Relaxed structures from a DFT study of As on Se's site at the Zn core of the 30° Shockley partial in ZnSe (F-43m)

They can include metastable forms and reference structures, such as a clean host or a free molecule. Learned potentials proposed many of the starting structures, and made any amorphous part.

The defect in the dipole's cell (AsSe287Zn288, net moment 1 μB), relaxed in r2SCAN:
576
Lattice="21.4935 -19.6491 0.9503 20.2659 19.6491 -1.1305 0 0 16.0278" pbc="T T T"
Se 11.008 9.381 -0.538
Zn 27.238 10.25 -0.519
Se 27.235 12.682 -0.481
Se 15.691 6.116 -0.379
Zn 24.958 6.968 -0.408
Se 17.987 9.388 -0.376
Se 24.936 9.41 -0.427
Zn 13.332 10.19 -0.438
Zn 20.3 10.212 -0.373
Se 13.355 12.655 -0.434
Se 20.312 12.665 -0.351
Zn 15.678 13.477 -0.361
Zn 22.626 13.497 -0.382
Zn 22.725 3.683 -0.265
Se 22.663 6.13 -0.347
Zn 18.004 6.932 -0.343
Se 22.667 15.948 -0.311
Zn 18.06 16.764 -0.266
Se 25.239 -0.423 -0.072
Zn 13.708 0.407 -0.058
Zn 20.602 0.406 -0.091
Zn 27.497 0.454 -0.079
Se 16.156 -3.691 0.136
Zn 18.448 -2.867 0.076
Zn 25.429 -2.881 0.12
Se 30.2 -3.646 0.23
Se 13.916 -6.968 0.328
Zn 30.181 -6.121 0.322
Zn 11.545 -2.881 0.284
Zn 9.289 -6.169 0.534
Se 9.275 -3.746 0.6
Zn 32.555 -2.799 0.574
Se 37.224 -3.713 0.661
Zn 4.719 -2.858 0.757
As 32.73 -0.423 0.791
Se 39.694 -0.425 0.81
Se 4.831 -0.404 0.892
Zn 37.394 0.396 0.857
Zn 9.399 0.328 0.997
Zn 2.551 0.43 0.969
Se 37.585 2.856 1.059
Zn 5.119 3.683 1.2
Zn 33.075 3.77 1.209
Zn 30.755 0.654 1.328
Se 33.064 6.203 1.273
Se 9.816 2.777 1.362
Zn 7.517 6.908 1.4
Se 30.734 3.047 1.47
Se 12.166 6.052 1.533
Zn 28.415 7.023 1.465
Se 28.406 9.451 1.473
Zn 26.081 13.498 1.537
Zn 12.178 3.555 1.58
Se 26.13 6.156 1.592
Zn 14.483 6.892 1.612
Se 14.494 9.362 1.573
Se 21.464 9.394 1.628
Zn 16.811 10.19 1.624
Zn 23.772 10.224 1.584
Se 16.836 12.652 1.64
Se 23.771 12.668 1.612
Se 16.952 2.851 1.722
Se 23.896 2.856 1.747
Zn 19.253 3.671 1.747
Zn 26.167 3.717 1.665
Se 19.185 6.122 1.666
Zn 21.49 6.945 1.656
Zn 19.156 13.479 1.657
Se 19.209 15.936 1.727
Zn 21.531 16.776 1.706
Se 21.776 -0.42 1.929
Se 28.686 -0.386 1.948
Zn 17.145 0.403 1.909
Zn 24.062 0.41 1.915
Se 14.869 -0.428 1.952
Se 24.258 -16.766 2.11
Zn 19.631 -15.951 2.136
Se 19.624 -3.683 2.089
Se 26.637 -3.672 2.143
Zn 14.975 -2.875 2.131
Zn 21.928 -2.871 2.079
Se 19.704 -13.496 2.208
Se 26.663 -13.503 2.228
Zn 22.023 -12.673 2.19
Se 22.042 -10.216 2.209
Zn 17.413 -9.394 2.247
Zn 24.364 -9.406 2.225
Se 17.382 -6.948 2.223
Se 24.354 -6.944 2.188
Zn 19.689 -6.134 2.175
Zn 26.677 -6.142 2.232
Zn 28.964 -2.862 2.168
Zn 15.116 -12.65 2.294
Se 29.02 -10.259 2.316
Se 15.103 -10.212 2.327
Se 31.354 -6.954 2.345
Zn 12.748 -6.146 2.334
Se 12.7 -3.719 2.284
Zn 31.339 -9.432 2.4
Zn 10.459 -9.399 2.48
Se 10.444 -6.971 2.525
Zn 33.693 -6.168 2.517
Se 33.736 -3.714 2.575
Zn 8.136 -2.874 2.615
Se 5.827 -3.716 2.743
Zn 36.068 -2.885 2.67
Zn 33.909 0.415 2.727
Zn 40.856 0.417 2.821
Se 8.238 -0.495 2.894
Se 36.221 -0.425 2.851
Zn 6.014 0.39 2.92
Se 1.387 -0.414 2.957
Zn 36.456 3.701 3.07
Se 6.272 2.845 3.206
Se 34.152 2.862 3.184
Zn 31.911 7.015 3.29
Zn 8.667 3.524 3.385
Se 8.675 6.039 3.407
Zn 29.558 3.825 3.476
Se 29.586 6.24 3.461
Zn 10.991 6.889 3.515
Se 11.005 9.371 3.466
Zn 27.237 10.249 3.489
Se 27.232 12.681 3.527
Se 13.427 2.808 3.626
Se 15.687 6.105 3.625
Zn 24.958 6.969 3.599
Se 17.986 9.384 3.63
Se 24.935 9.41 3.581
Zn 13.33 10.182 3.568
Zn 20.299 10.209 3.633
Se 13.358 12.649 3.574
Zn 15.682 13.47 3.644
Zn 22.626 13.494 3.625
Se 27.328 2.894 3.681
Zn 15.731 3.644 3.7
Zn 22.726 3.683 3.743
Se 22.663 6.13 3.662
Zn 18 6.926 3.661
Se 20.312 12.662 3.655
Se 22.666 15.945 3.697
Zn 18.069 16.763 3.739
Se 20.436 2.853 3.764
Se 11.413 -0.52 3.905
Se 18.316 -0.419 3.929
Se 25.231 -0.423 3.943
Zn 13.639 0.348 3.935
Zn 20.604 0.406 3.919
Zn 27.481 0.463 3.909
Se 20.775 -16.777 4.129
Zn 23.103 -15.946 4.115
Se 16.152 -3.688 4.142
Se 23.115 -3.683 4.097
Zn 18.445 -2.867 4.083
Zn 25.428 -2.881 4.122
Se 23.174 -13.488 4.19
Zn 18.559 -12.671 4.219
Zn 25.504 -12.678 4.223
Se 18.567 -10.22 4.244
Se 25.531 -10.213 4.234
Zn 20.881 -9.403 4.213
Se 20.86 -6.948 4.182
Zn 16.213 -6.132 4.228
Zn 23.174 -6.141 4.183
Se 30.207 -3.612 4.226
Se 16.246 -13.497 4.282
Zn 13.941 -9.399 4.338
Zn 27.861 -9.411 4.299
Se 13.913 -6.964 4.33
Se 27.867 -6.935 4.25
Zn 30.192 -6.107 4.322
Zn 11.552 -2.873 4.323
Se 11.626 -10.205 4.467
Zn 9.28 -6.156 4.547
Se 9.264 -3.737 4.609
Zn 32.571 -2.892 4.564
Se 37.233 -3.718 4.666
Zn 4.717 -2.863 4.768
Se 39.698 -0.425 4.818
Zn 37.405 0.409 4.846
Se 4.816 -0.409 4.906
Se 32.79 -0.41 4.86
Zn 2.541 0.432 4.971
Se 37.585 2.862 5.062
Zn 5.107 3.689 5.193
Zn 33.088 3.777 5.191
Se 33.063 6.201 5.277
Zn 30.758 0.65 5.403
Se 9.903 2.781 5.445
Zn 7.511 6.925 5.373
Se 30.754 3.023 5.464
Se 12.187 6.098 5.54
Zn 28.412 7.025 5.475
Se 28.404 9.451 5.483
Zn 26.087 13.505 5.544
Zn 12.212 3.627 5.586
Se 26.128 6.159 5.603
Zn 14.506 6.911 5.617
Se 14.502 9.376 5.581
Se 21.465 9.396 5.636
Zn 16.82 10.196 5.63
Zn 23.773 10.227 5.592
Se 16.842 12.656 5.648
Se 23.776 12.673 5.619
Se 16.946 2.85 5.726
Zn 26.162 3.721 5.677
Se 19.182 6.122 5.673
Zn 21.488 6.946 5.662
Zn 19.161 13.481 5.664
Se 19.213 15.937 5.734
Zn 21.534 16.778 5.713
Zn 10.296 0.321 5.818
Se 23.894 2.857 5.758
Zn 19.248 3.67 5.752
Se 21.775 -0.42 5.94
Se 28.704 -0.404 5.941
Zn 17.137 0.403 5.914
Zn 24.058 0.412 5.928
Se 14.858 -0.43 5.955
Se 24.251 -16.765 6.115
Zn 19.636 -15.949 6.14
Se 19.624 -3.684 6.095
Se 26.64 -3.673 6.15
Zn 14.982 -2.871 6.145
Zn 21.927 -2.872 6.086
Se 19.704 -13.495 6.215
Se 26.659 -13.497 6.226
Zn 22.024 -12.673 6.198
Se 22.044 -10.215 6.217
Zn 24.366 -9.406 6.234
Se 17.382 -6.95 6.228
Se 24.356 -6.943 6.196
Zn 19.689 -6.135 6.181
Zn 26.679 -6.145 6.241
Zn 28.969 -2.887 6.187
Zn 15.118 -12.652 6.295
Se 15.101 -10.214 6.332
Se 29.019 -10.246 6.311
Zn 17.412 -9.396 6.252
Se 31.355 -6.947 6.349
Zn 12.751 -6.163 6.346
Se 12.712 -3.735 6.299
Zn 31.342 -9.432 6.402
Zn 10.459 -9.405 6.485
Se 10.445 -6.978 6.526
Zn 33.693 -6.173 6.517
Se 33.738 -3.699 6.583
Zn 8.154 -2.87 6.643
Zn 36.088 -2.9 6.673
Se 5.841 -3.704 6.751
Zn 40.861 0.419 6.829
Se 8.21 -0.442 6.863
Se 36.246 -0.434 6.852
Zn 5.975 0.458 6.905
Zn 33.992 0.454 6.864
Se 1.391 -0.412 6.968
Zn 36.474 3.708 7.077
Se 6.279 2.891 7.201
Se 34.152 2.885 7.188
Zn 31.911 7.013 7.297
Zn 8.668 3.65 7.367
Se 8.667 6.118 7.399
Zn 29.565 3.811 7.482
Se 29.59 6.225 7.462
Zn 11.003 6.903 7.528
Se 11.009 9.385 7.474
Zn 27.237 10.25 7.498
Se 27.234 12.683 7.535
Se 13.446 2.838 7.632
Se 15.692 6.115 7.636
Zn 24.956 6.97 7.609
Se 17.988 9.387 7.638
Se 24.935 9.412 7.589
Zn 13.333 10.189 7.575
Zn 20.301 10.211 7.641
Se 13.358 12.659 7.578
Zn 22.627 13.497 7.632
Se 27.335 2.887 7.685
Zn 15.754 3.658 7.713
Se 22.661 6.131 7.669
Zn 18.004 6.932 7.67
Se 20.313 12.665 7.663
Zn 15.686 13.468 7.652
Se 22.669 15.948 7.703
Zn 18.073 16.761 7.748
Se 20.433 2.854 7.77
Zn 22.724 3.684 7.752
Se 18.314 -0.419 7.933
Se 25.245 -0.423 7.946
Zn 20.602 0.407 7.927
Zn 27.498 0.459 7.922
Se 11.462 -0.467 7.965
Zn 13.708 0.407 7.955
Se 20.776 -16.775 8.136
Zn 23.105 -15.946 8.125
Se 23.118 -3.681 8.103
Zn 18.448 -2.867 8.09
Zn 25.432 -2.881 8.132
Se 23.177 -13.488 8.198
Zn 18.561 -12.669 8.225
Zn 25.51 -12.683 8.233
Se 25.532 -10.217 8.243
Zn 20.881 -9.401 8.219
Se 20.861 -6.947 8.188
Zn 16.214 -6.136 8.234
Zn 23.175 -6.14 8.19
Se 16.156 -3.692 8.15
Se 30.206 -3.623 8.242
Se 16.245 -13.494 8.289
Se 18.566 -10.218 8.251
Zn 13.941 -9.405 8.346
Zn 27.865 -9.425 8.311
Se 13.916 -6.97 8.342
Se 27.867 -6.944 8.26
Zn 30.192 -6.121 8.334
Zn 11.545 -2.881 8.298
Se 11.624 -10.207 8.474
Zn 9.288 -6.169 8.548
Se 9.274 -3.745 8.614
Zn 32.564 -2.91 8.584
Se 37.235 -3.719 8.676
Zn 4.72 -2.857 8.771
Se 39.702 -0.426 8.823
Se 4.833 -0.404 8.905
Se 32.778 -0.418 8.856
Zn 37.417 0.413 8.867
Zn 9.399 0.328 9.01
Zn 2.554 0.432 8.982
Se 37.586 2.864 9.071
Zn 5.12 3.684 9.213
Zn 33.088 3.785 9.216
Se 33.065 6.205 9.284
Zn 30.755 0.658 9.431
Se 9.816 2.778 9.375
Zn 7.518 6.91 9.413
Se 30.758 3.026 9.477
Se 12.165 6.052 9.546
Zn 28.416 7.016 9.48
Se 28.406 9.444 9.487
Zn 12.178 3.555 9.594
Se 26.13 6.154 9.608
Zn 14.483 6.891 9.625
Se 14.494 9.362 9.586
Se 21.463 9.395 9.643
Zn 16.813 10.188 9.639
Zn 23.77 10.225 9.599
Se 23.77 12.669 9.627
Zn 26.08 13.499 9.552
Se 16.951 2.85 9.737
Zn 26.168 3.716 9.686
Se 19.183 6.123 9.681
Zn 21.488 6.946 9.671
Se 16.838 12.651 9.656
Zn 19.158 13.478 9.672
Se 19.212 15.935 9.743
Zn 21.534 16.776 9.721
Se 23.899 2.856 9.763
Zn 19.251 3.671 9.762
Se 21.782 -0.419 9.944
Zn 17.144 0.403 9.924
Zn 24.068 0.411 9.935
Se 14.868 -0.429 9.966
Se 28.71 -0.41 9.952
Se 24.259 -16.765 10.123
Zn 19.64 -15.947 10.147
Se 19.626 -3.682 10.102
Zn 14.974 -2.876 10.145
Zn 21.929 -2.871 10.093
Se 19.703 -13.494 10.222
Se 26.664 -13.501 10.241
Zn 22.024 -12.672 10.203
Se 22.043 -10.214 10.223
Zn 24.365 -9.406 10.239
Se 17.383 -6.949 10.237
Se 24.356 -6.943 10.202
Zn 19.69 -6.134 10.188
Zn 26.679 -6.146 10.248
Se 26.641 -3.673 10.157
Zn 28.971 -2.896 10.211
Zn 15.121 -12.65 10.306
Se 29.021 -10.256 10.329
Se 15.103 -10.214 10.34
Zn 17.414 -9.394 10.26
Zn 12.747 -6.147 10.347
Se 12.699 -3.72 10.298
Zn 31.34 -9.433 10.414
Se 31.355 -6.949 10.36
Zn 10.457 -9.4 10.492
Se 10.443 -6.973 10.538
Zn 33.693 -6.174 10.528
Se 33.737 -3.701 10.591
Zn 8.136 -2.873 10.629
Zn 36.087 -2.898 10.684
Se 5.827 -3.714 10.757
Zn 40.865 0.42 10.836
Se 8.239 -0.494 10.908
Se 36.246 -0.431 10.855
Zn 6.014 0.391 10.934
Zn 33.993 0.459 10.884
Se 1.392 -0.414 10.97
Zn 36.477 3.711 11.09
Se 6.272 2.846 11.219
Se 34.155 2.89 11.2
Zn 31.91 7.016 11.307
Zn 8.667 3.524 11.399
Se 8.675 6.039 11.42
Zn 29.571 3.803 11.51
Se 29.591 6.219 11.47
Zn 10.991 6.888 11.528
Se 11.004 9.371 11.479
Zn 27.236 10.249 11.501
Se 27.231 12.68 11.54
Se 13.426 2.808 11.639
Se 15.686 6.105 11.639
Zn 24.956 6.969 11.614
Se 17.985 9.384 11.645
Se 24.934 9.41 11.595
Zn 13.329 10.183 11.579
Zn 20.298 10.209 11.649
Se 13.356 12.651 11.583
Zn 22.625 13.495 11.64
Se 27.339 2.882 11.693
Zn 15.73 3.644 11.714
Se 22.661 6.131 11.675
Zn 17.998 6.926 11.676
Se 20.311 12.663 11.671
Zn 15.68 13.47 11.659
Se 22.665 15.946 11.713
Se 20.435 2.854 11.777
Zn 22.725 3.684 11.757
Zn 18.066 16.762 11.755
Se 11.412 -0.521 11.92
Se 18.317 -0.419 11.942
Zn 13.638 0.348 11.949
Zn 20.604 0.406 11.932
Zn 27.512 0.454 11.947
Se 25.253 -0.423 11.954
Se 20.777 -16.775 12.142
Zn 23.105 -15.945 12.128
Se 23.118 -3.682 12.11
Zn 18.445 -2.867 12.097
Zn 25.431 -2.882 12.142
Se 23.175 -13.488 12.203
Zn 18.563 -12.668 12.235
Zn 25.504 -12.678 12.237
Se 25.53 -10.214 12.248
Zn 20.883 -9.401 12.227
Se 20.861 -6.947 12.195
Zn 16.212 -6.132 12.241
Zn 23.176 -6.14 12.198
Se 16.152 -3.688 12.155
Se 16.247 -13.492 12.298
Se 18.568 -10.217 12.258
Zn 27.86 -9.414 12.315
Se 13.913 -6.964 12.343
Se 27.865 -6.938 12.267
Zn 30.192 -6.118 12.348
Se 30.208 -3.624 12.256
Zn 11.552 -2.874 12.337
Zn 13.941 -9.399 12.352
Se 11.625 -10.206 12.479
Zn 9.28 -6.156 12.56
Se 9.263 -3.738 12.623
Zn 32.57 -2.901 12.604
Se 37.229 -3.717 12.686
Zn 4.717 -2.863 12.783
Se 32.797 -0.424 12.842
Se 39.706 -0.426 12.826
Se 4.816 -0.409 12.921
Zn 37.419 0.414 12.881
Zn 2.54 0.432 12.987
Se 37.591 2.867 13.08
Zn 5.107 3.687 13.208
Zn 33.088 3.789 13.237
Se 33.064 6.212 13.292
Zn 7.51 6.922 13.387
Zn 30.801 0.639 13.524
Se 9.903 2.78 13.459
Se 30.763 3.018 13.498
Zn 28.412 7.022 13.482
Se 28.405 9.449 13.491
Zn 12.211 3.627 13.6
Se 12.186 6.098 13.553
Se 26.129 6.154 13.612
Zn 14.504 6.912 13.631
Se 14.5 9.377 13.593
Se 21.465 9.396 13.65
Zn 16.817 10.198 13.645
Zn 23.772 10.227 13.605
Se 23.775 12.673 13.633
Zn 26.086 13.505 13.558
Se 16.946 2.851 13.739
Zn 26.167 3.716 13.692
Se 19.182 6.122 13.687
Zn 21.488 6.946 13.677
Se 16.838 12.658 13.663
Zn 19.157 13.482 13.679
Zn 21.53 16.778 13.728
Zn 10.295 0.32 13.832
Se 23.897 2.856 13.768
Zn 19.248 3.67 13.766
Se 19.209 15.938 13.75
Se 21.779 -0.42 13.949
Zn 17.136 0.403 13.927
Zn 24.064 0.41 13.936
Se 14.858 -0.429 13.969
Se 28.72 -0.411 13.97
Se 24.25 -16.765 14.13
Se 19.624 -3.683 14.108
Zn 21.928 -2.872 14.1
Zn 19.641 -15.947 14.155
Se 19.706 -13.493 14.23
Se 26.658 -13.499 14.24
Zn 22.026 -12.672 14.212
Se 22.044 -10.215 14.23
Zn 24.365 -9.407 14.248
Se 17.382 -6.948 14.242
Se 24.354 -6.945 14.21
Zn 19.689 -6.133 14.195
Se 26.637 -3.675 14.165
Zn 14.982 -2.871 14.159
Zn 28.971 -2.902 14.231
Zn 15.12 -12.647 14.316
Se 29.017 -10.251 14.326
Se 15.102 -10.21 14.346
Zn 17.413 -9.394 14.267
Zn 26.677 -6.147 14.259
Se 12.712 -3.735 14.312
Zn 31.341 -9.437 14.418
Se 31.353 -6.958 14.368
Zn 12.751 -6.163 14.36
Zn 10.459 -9.406 14.499
Se 10.445 -6.978 14.539
Zn 33.69 -6.171 14.533
Se 33.726 -3.716 14.606
Zn 8.154 -2.871 14.658
Zn 36.062 -2.886 14.69
Se 5.841 -3.704 14.765
Se 36.243 -0.425 14.849
Zn 40.857 0.417 14.848
Se 8.21 -0.442 14.878
Zn 5.974 0.457 14.921
Se 1.389 -0.412 14.982
Zn 33.961 0.444 14.978
Zn 36.475 3.72 15.099
Se 6.278 2.89 15.215
Se 34.17 2.906 15.204
Zn 31.911 7.015 15.319
Zn 8.667 3.648 15.382
Se 8.666 6.116 15.413
Zn 29.565 3.826 15.515
Se 29.586 6.239 15.472
Zn 11.002 6.902 15.542
Se 13.446 2.838 15.646
Se 27.334 2.886 15.695
Zn 15.754 3.659 15.727
Se 20.434 2.854 15.782
Se 18.314 -0.418 15.945
Se 11.462 -0.467 15.979
Zn 23.103 -15.948 16.14
Se 23.115 -3.682 16.117
Se 20.775 -16.777 16.152
Se 23.176 -13.49 16.213
Zn 18.566 -12.663 16.242
Zn 25.508 -12.687 16.247
Zn 20.883 -9.399 16.234
Se 20.86 -6.946 16.202
Zn 16.215 -6.135 16.248
Zn 23.175 -6.139 16.205
Se 16.252 -13.483 16.306
Se 18.569 -10.214 16.265
Se 25.529 -10.222 16.257
Zn 27.86 -9.431 16.325
Se 27.859 -6.955 16.274
Zn 13.942 -9.402 16.362
Se 11.625 -10.204 16.489
